{"formula": "SrCu2Zn intermetallic", "sg": "R3m", "xc": "r2SCAN", "450 nm reflectance [%]": 54, "550 nm reflectance [%]": 64, "633 nm reflectance [%]": 72, "650 nm reflectance [%]": 73}